clean wurtzite ZnO(10-10) surface, ligand transfer O* + SOF2 → O-SOF* + F*, which hands F to a top Zn atom (originally bonded to 3 O), 1.34 nm² slab cell by transition-state theory on RPBE//r²SCAN+rVV10 (remark: not checked against measurements) => log10(rate/s⁻¹) per free site, from the gas at 1 Torr and 150 °C -5.3, log10(rate/s⁻¹) per free site, from the gas at 1 Torr and 250 °C -4.3, log10(rate/s⁻¹) per free site, from the gas at 1 Torr and 350 °C -3.5, log10 of the first-order rate constant in s⁻¹ for reaction of the adsorbed reactant at 150 °C 5.6
TiAl3 (I4/mmm, no. 139), Br_i center, lowest-energy Br defect, Br replaces Al by kick-out, CN = 6 Al + 3 Ti, off-lattice displacement of host Al by r2SCAN meta-GGA => Bader charge on Br -1.20 e, Br Bader volume 22.1 Å³
vacant Al site near the interface of SiO2 on both polar faces of Al0.25Ga0.75N, depth 3.9 Å in Al0.25Ga0.75N, interface 2 = N-polar (000-1) Al0.25Ga0.75N meeting SiO2, 4 N nearest neighbours by HSE06 hybrid DFT (remark: one site in one model; a metastable level; a broken-symmetry spin state; this method missed its lab check) => ε(+1/0) − E_VBM, Al0.25Ga0.75N 0.75 eV, CTL (+1/0) depth below the Al0.25Ga0.75N CBM 2.97 eV, +1/0 trap level above the valence band edge of amorphous SiO2 1.68 eV, Ec − E(+1/0), amorphous SiO2 5.79 eV
(C, O)-codoped wurtzite Al0.67Sc0.33N (4.17% and 4.17% of anion sites, respectively), zero external stress, random alloy modelled by one Al32Sc16C2N44O2 SQS by HSE06 on r²SCAN+rVV10 geometries (remark: this method missed its lab check) => calculated band gap (counting any defect levels) 3.7 eV
LaF3(0001) surface, ligand transfer F* + Al(CH3)3 → CH3* + AlF(CH3)2, which hands CH3 to a top La atom (originally bonded to 9 F; already with 1 CH3 in place of as many F), 1.33 nm² slab cell by ωB97M-V//r²SCAN+rVV10 (remark: r2SCAN+rVV10 missed its lab check on barriers; a higher saddle may lie on the way; a lower path may exist; the ligand ends on another atom) => overall energy barrier, desorption included (largest energy rise from any state to any later state) 2.33 eV
low-cristobalite SiO2(101) (single-silanol coverage: 4.9 nm⁻²), band of the Si-O stretch of OH bonded to Si and Zn (one mode per cell) at the reacting site before the step Zn-O-H* + Hf(NMe2)4 → Zn-O-Hf(NMe2)3* + HNMe2 (earlier: ZnMe2 binds at O-H and loses Me as CH4, then H2O replaces the grafted group's Me with OH, releasing CH4), 1.6 nm² per periodic cell by r²SCAN+rVV10 => mean bond distance of the stretching bonds 1.658 Å, k∥ (Cartesian, interatomic, along the bond) 21.8 eV/Å²
asymmetric 69° grain boundary (-3 -7 5)/(3 -1 11) in L10 TiAl by DFT (PBEsol) (remark: not checked against measurements; sensitive to the k-points) => excess energy of the grain boundary per unit area 1.23 J/m²
amorphous indium hafnium oxide (In:Hf = 5:1 in atomic ratio) with interstitial hydrogen, 155-atom model no. 4, EF = E_CBM, chemical potential from ½H2 by HISS (remark: a learned potential made the glass; the activation energy is too high, to judge by measurements on In-Ga-Zn oxides) => formation energy of the most stable site plus percolation barrier for migration, charge +1 0.60 eV